According to HSE06+D3(BJ)//r2SCAN+rVV10, Re_6 on the (101) surface of α-cristobalite SiO2 bearing 4.9 F atoms per nm² (lowest-lying isomer found, unreacted with the support) (remark: the same calculation in r2SCAN+rVV10 missed its lab check; rests on an intact structure that is metastable against reacting with the surface) has a binding energy per atom against isolated adatoms (positive if bound) of 3.29 eV, a binding energy per atom against free atoms (positive if bound) of 3.63 eV and an energy to split into adsorbed clusters of 4 and 2 atoms of 8.37 eV.
At the rev-vdW-DF2 level, a cluster of 5 niobium atoms on hydroxylated monoclinic HfO2(-111) with 2.3 terminal OH per nm² and 2.3 bridging OH per nm² (lowest-lying isomer found, unreacted with the support) (remark: the same calculation in r2SCAN+rVV10 missed its lab check; rests on an intact structure that is metastable against reacting with the surface) shows a binding energy per atom against isolated adatoms (positive if bound) of 2.23 eV, an energy to detach one atom as an isolated adatom of 3.06 eV, an energy per atom relative to the bulk metal of 2.13 eV and an energy to split into adsorbed clusters of 3 and 2 atoms of 3.48 eV.